Computed values

Within RPBE + defect scattering theory, rhodium-site cobalt (Co_Rh) in RhSi (Pnma) (remark: not checked against measurements; only the initial slope, as a whole at.% may add far less; it's magnetic in only some functionals) is found to have a direction-averaged residual resistivity per atomic percent in the dilute limit of 3.12 μΩ cm per at.%.
A Cl atom (bonded to Ta; Cl-Ta 2.25 Å) of intact adsorbed TaCl5 on silicon (100) surface in the 2×1 reconstruction with one hydrogen atom bonded to each dimer atom (θ = 0.85 nm⁻²) was studied in PBEsol ΔSCF on r2SCAN+rVV10 geometries (remark: its lab check passed, but had no case like this), where its Cl 2p3/2 binding energy (referenced to the vacuum level of the adsorbate-free surface, calibrated to one measured line) equals 204.49 eV.